When Ta in place of one Ru atom 1.3 Å below the Al-terminated RuAl(100) surface is calculated with rev-vdW-DF2, the h_Ta above the clean-surface top atomic plane is -1.45 angstrom, the off-centre displacement of the tantalum atom is 0.20 angstrom, the closest tantalum–ruthenium contact distance is 2.55 angstrom, the closest tantalum–aluminum contact distance is 2.71 angstrom, the Ta Bader charge is 0.44 e and the maximum displacement of the host atoms is 0.30 angstrom.